{"formula": "GeSi₅", "sg": "P3m1", "case": "under 2 GPa", "xc": "DFT-PBE", "softest optical mode frequency at q = 0 (negative if unstable) [cm⁻¹]": 61.27}
{"formula": "ordered Al₀.₇₅Ga₀.₂₅N", "sg": "Pm-3m", "case": "under 16 GPa", "xc": "PET-OMat-S (machine-learned potential)", "softest optical mode frequency at q = 0 (negative if unstable) [cm⁻¹]": 228.2}
{"formula": "L10 NiCu", "case": "(001) biaxial strain, ε = -1.6%", "xc": "EAM (force field)", "softest optical mode frequency at q = 0 (negative if unstable) [cm⁻¹]": 178.8}
{"formula": "CoAuIn₃", "sg": "P3m1", "xc": "MACE-MPA-0 (machine-learned potential)", "softest optical mode frequency at q = 0 (negative if unstable) [cm⁻¹]": 65.68}
{"formula": "Ga3Zn", "sg": "Pm-3m", "xc": "DFT-PBEsol", "softest optical mode frequency at q = 0 (negative if unstable) [cm⁻¹]": 76.52}
{"formula": "RuCoAl2", "sg": "P4mm", "xc": "MACE-MPA-0 (machine-learned potential)", "softest optical mode frequency at q = 0 (negative if unstable) [cm⁻¹]": 70.30}
{"formula": "HgCd₃S₂Se₂", "sg": "P3m1", "xc": "DFT-PBEsol", "softest optical mode frequency at q = 0 (negative if unstable) [cm⁻¹]": 23.84}
{"formula": "GaAlAsSb", "sg": "P3m1", "xc": "DFT (r2SCAN)", "softest optical mode frequency at q = 0 (negative if unstable) [cm⁻¹]": 53.33}